Computed values

PtO₂ (platinum(IV) oxide), atomically thin sheet, two monolayers stacked with a 180° twist, oxygen above deeper-lying oxygen | PBE+D3(BJ) | electron affinity 5.47 eV